Computed values

Task: estimate the ωB97M-V//r2SCAN+rVV10 with a CCSD(T) cluster correction result for the reaction SiH3* → SiH2* + H* (decomposition of an adsorbed fragment; the group's H moves to a surface C atom that is bonded to its site) at the two atoms of one dimer (C-SiH3 and bare C) on otherwise H-covered 2×1 surface of diamond(001) (1.01 nm² cell) (remark: r2SCAN+rVV10 missed its lab check on barriers).
Answer: energy barrier 1.08 eV and reverse barrier 1.70 eV

Task: estimate the ωB97X-D3(BJ) result for gaseous Pt(vtms)(CO)2⁻ (doublet, anion of: dicarbonyl(vinyltrimethylsilane)platinum).
Answer: zero-point vibrational energy (ZPVE) 4.624 eV